DFT results

1. antipolar orthorhombic (Pbca) Hf0.5Zr0.5O2 with Tb on 6.25% of the cation sites and compensating vacancies on 1.56% of the O sites, stress-free, one quasi-random Hf15Zr15Tb2O63 cell: r²SCAN+rVV10 mean Bader charge on Tb atoms 2.19 e, mean Bader charge on Hf atoms 2.73 e, mean Bader charge on Zr atoms 2.69 e, mean Bader charge on O atoms -1.36 e